Hf(CH3O)(MeCp)2(CH3)(NH) adsorbed on Hf/N-terminated HfN(100)
functional: rev-vdW-DF2
remark: some starts fell apart, so it may be short-lived
shortest Hf-Hf bond length at the adsorbate/surface interface: 3.67 Å
closest C(ads)–Hf(surf) contact: 2.57 Å
closest O(ads)–Hf(surf) contact: 2.21 Å
closest N(ads)–Hf(surf) contact: 2.09 Å
maximum Hf-C bond length within the adsorbate: 2.68 Å
d_max(C-C) within the adsorbate: 1.50 Å